DFT results

CdAu2I4 (P-42m) was studied in DFT-PBEsol, where its energy of formation equals -0.3 eV/atom.
Rb4H3Cl (Pm-3m) was studied in DFT-r2SCAN, where its longitudinal speed of sound in a polycrystal equals 3.147 km/s, its transverse speed of sound in a polycrystal equals 1.832 km/s and its elastic Debye temperature equals 192.5 K.
CuCaSb (P63/mmc) (in the CaCuAs lattice) was studied in PET-OMat-S (machine-learned potential), where its lowest optical phonon at the zone centre (negative if imaginary) equals -44.25 cm⁻¹.
Within DFT-HSE06, OsTaLiSi (F-43m) is found to have a calculated band gap of 1.1 eV.
WCd2MgO6 (R3) (at 5 GPa) was studied in DD-RSH-CAM, where its calculated smallest direct gap equals 5.182 eV.
Ba2LuAsO6 (Fm-3m) was studied in mBEEF, where its calculated band gap equals 3.6 eV.
HfSn2SiO6 (R3) ((0001) in-plane biaxial strain of -3%) was studied in r²SCAN+rVV10 (remark: without LO-TO splitting), where its top optical phonon equals 752 cm-1.
Within DFT-HSE06, Zn3Cd4S6Se (R3m) ((0001) in-plane biaxial strain of -0.5%) is found to have a volume of 23 Å³/atom.